Calculated properties

We ran SG4 on trigonal Hg$_{2}$Zn$_{4}$S$_{3}$Te$_{3}$ in #156 and found that its volume is 25 Å³ per atom.
We ran HISS on In2GeTe in I-42d (-0.8% biaxial strain in the (001) plane) and found that its computed band gap is 0.8 eV.
We ran HSE06 on cubic silver thallium aluminum fluoride (AgTl$_{2}$AlF$_{6}$) in #225 and found that its energy of formation is -2.5 eV per atom.
When orthorhombic Sc$_{4}$As$_{3}$S in #65 is calculated with rMS-RPBEl (remark: doubtful: it includes the strain energy of another functional's geometry), the energy of formation is -1.5 eV per atom.
We ran PBEsol on tetragonal Mo-Ag compound MoAg$_{8}$ in #139 and found that its elastic constant C13 is 106.7 GPa, its elastic constant C33 is 122.3 GPa, its elastic constant C44 is 54.45 GPa, its largest spin moment on one atom is 2.266 μB, its Poisson's ratio (Hill average) is 0.379 and its longitudinal speed of sound in a polycrystal is 3.832 km/s.
When MgBeZnSe3 in P3m1 (+1.2% shear strain between [1-100] and [0001]) is calculated with r2SCAN, the mean distance to the nearest neighbour is 2.364 Å, the shortest distance from Mg to its first shell of neighbours is 2.498 Å and the longest distance from Mg to its first shell of neighbours is 2.561 Å.
When orthorhombic GeSiO$_{4}$ in #65 is calculated with vdW-DF, the energy of formation is -2.2 eV per atom.
When orthorhombic barium magnesium oxide (BaMg$_{2}$O$_{3}$) in #71 is calculated with LDA, the energy of formation is -3.0 eV per atom.